bare C54-TiSi2(001), surface Ti atom (bonded to 8 Si, and to N of the adsorbate; 0.1 Å below the adsorbate-free surface's top heavy atom) beside adsorbed atomic N, coverage 0.64 per nm² by r2SCAN ΔSCF on r2SCAN+rVV10 geometries (remark: its lab check passed, but had no case like this; the thin slab distorts; the surface is metastable, as it has a lower form; its calibration, in a metal, may not carry over) -> binding energy Eb of the titanium 2p3/2 level with respect to the Fermi energy after calibration to one experimental line 453.87 eV
bare (100) face of TiN, surface Ti atom (bonded to 5 N, and to C of the adsorbate; level with the adsorbate-free surface's top heavy atom) beside the adsorbed product of the step Ru(dmbd)(CO)3 → Ru(dmbd)(CO)2* + CO* (dmbd = 2,3-dimethylbutadiene), 0.86 nm⁻² coverage by r2SCAN ΔSCF on r2SCAN+rVV10 geometries (remark: its lab check passed, but had no case like this; its calibration, in a metal, may not carry over; the product may have lower forms) -> binding energy Eb of the titanium 2p3/2 level with respect to the Fermi energy after calibration to one experimental line 454.70 eV
TiN(001)–amorphous HfO₂–TiN(001) junction with O added at an areal density of 5.2 nm⁻², Ti atom (bonded to 5 N at 2.04 to 2.13 Å and 1 O at 2.20 Å; bonded to the added O; 2.2 Å into the electrode from the electrode's outer plane) at interstitial O (2.3 Å into the electrode from the electrode's outer plane) in a stack by LAK ΔSCF on r2SCAN geometries (remark: atoms' shifts narrowly missed their lab check; one small model of the interface; the stack has a lower, rebuilt form; includes a wider rearrangement of the stack) -> binding energy of the titanium 2p3/2 core level from the Fermi energy, calibrated using one experimental line 455.30 eV, ΔBE of Ti 2p (reference: mean line inside the electrode, defect absent) 0.37 eV